Computed values

Ta incorporated on the Hf sublattice (14-fold site) in CoHf6P2 in No. 157 (1 out of 18) was studied in GAM, where its DOS near EF (about ±0.4 eV) equals 0.623 states/eV per atom.